Simulation summary

## trisilylamine adsorbed on amorphous SiO2 with 4.1 OH per nm², molecular adsorbate, areal density 0.69 nm⁻²
rev-vdW-DF2//r²SCAN+rVV10 results
remark: the same calculation in r2SCAN+rVV10 missed its lab check; one small patch, and a learned potential made the glass; the surface is metastable, as it has a lower form
adsorption energy (negative if bound): -0.66 eV